Calculated properties

## wurtzite AlN, calcium at the aluminum position complexed with zinc at the aluminum position, charge -1, spin 1/2, about Cs symmetry, nucleus: Al with 4 N at 1.86 to 1.89 Å, 1.86 Å from the atom with the most spin, mean of 2 alike
PBEsol on HSE06 geometries results
²⁷Al C<sub>Q</sub>: -3.80 MHz
spin-up minus spin-down electron count in the atom's Voronoi cell: 0.000 electrons

## sapphire (Al<sub>2</sub>O<sub>3</sub>), zinc at the aluminum position complexed with zinc at the aluminum position, charge +1, spin 3/2, about C1 symmetry, nucleus: Al with 6 O at 1.83 to 1.98 Å, 1.95 Å from the atom with the most spin
HSE06 hybrid DFT results
remark: the ground state is unsure
²⁷Al C<sub>Q</sub>: 3.15 MHz
quadrupole asymmetry parameter: 0.69
spin-up minus spin-down electron count in the atom's Voronoi cell: -0.011 electrons
site-projected net spin of s character (PAW sphere): -0.003 electrons
p-orbital spin population in the atom's PAW sphere: -0.005 electrons
d contribution to the site's PAW-sphere spin magnetisation: -0.003 electrons